near-interface Ga_Si in an a-SiO$_2$/a-InGaZnO$_4$ stack, 1.3 Å from interface 1 in a-SiO$_2$, coordinated by 4 O / hybrid DFT (HSE06) (remark: one site in one model; shallow levels aren't counted) / most stable defect charge state with the Fermi energy at the amorphous InGaZnO$_4$ valence-band edge: 1 e / stable defect charge for the Fermi level at the bottom of the conduction band of amorphous InGaZnO$_4$: -1 e